First-principles data

KSeO₂F [P2₁/m, #11] by hybrid DFT (HSE06) => softest optical mode frequency at q = 0 (negative if unstable) 43.74 cm^-1
Ni₇PdSi₄ [I4̄2m, #121] by DFT-PBEsol => softest optical mode frequency at q = 0 (negative if unstable) 124.3 cm^-1
Sr₂CaO₃ [P3̄m1, #164] by SOGGA => softest optical mode frequency at q = 0 (negative if unstable) 99.52 cm^-1, ε_∞ (isotropic average) 3.939, direction-averaged n(0) 1.985, refractive index difference n_e − n_o 0.001
Zr₃SSe₅ [P3m1, #156], (0001) plane strained biaxially by +2% by GFN1-xTB (tight binding) (remark: doubtful: it relaxed to a cell whose proportions differ from the given one's by over 8%) => softest optical mode frequency at q = 0 (negative if unstable) 19.47 cm^-1
corundum V₂O₃ [R3̄c, #167], (112̄0) plane strained biaxially by -1% by PET-OMat-S (machine-learned potential) (remark: doubtful: it relaxed to a cell whose proportions differ from the given one's by over 8%) => softest optical mode frequency at q = 0 (negative if unstable) 210.6 cm^-1
SrAl₂C₂ [P3̄m1, #164] by DFT (r2SCAN) => softest optical mode frequency at q = 0 (negative if unstable) 144.9 cm^-1, average lattice thermal conductivity at room temperature 21.29 W/mK, κ_L perpendicular to c at room temperature 24.61 W/mK, c-axis phonon thermal conductivity κ_ph at room temperature 14.64 W/mK, average lattice thermal conductivity of the isotopically pure crystal at room temperature 21.48 W/mK
β-V₂O₅ [P2₁/m, #11], (001) plane strained biaxially by -1.2% by PET-OMAD-S+D3(BJ) (machine-learned potential) => softest optical mode frequency at q = 0 (negative if unstable) 102.8 cm^-1
Mg₅ZnTe₆ [P3̄1m, #162], ε_[0001] = -2%, uniaxial by PET-MAD-S 1.6 (machine-learned potential) => softest optical mode frequency at q = 0 (negative if unstable) 56.72 cm^-1
RbMgInBr₆ [P312, #149], keeping the RbCdInBr₆ lattice by DFT (r2SCAN) => softest optical mode frequency at q = 0 (negative if unstable) 41.43 cm^-1, ε_∞ (isotropic average) 2.869, direction-averaged n(0) 1.694, refractive index difference n_e − n_o -0.127
LuCoIrGe₂ [I4̄m2, #119], (001) in-plane biaxial strain of +1.5%, no out-of-plane cell relaxation by PET-OMat-S (machine-learned potential) => softest optical mode frequency at q = 0 (negative if unstable) 77.54 cm^-1
PtRhSi [F4̄3m, #216] by hybrid DFT (HSE06) => softest optical mode frequency at q = 0 (negative if unstable) 221.7 cm^-1
zinc-blende Si₀.₅Ge₀.₅, ε_[001] = +2.4%, uniaxial by GFN1-xTB (tight binding) => softest optical mode frequency at q = 0 (negative if unstable) 326.1 cm^-1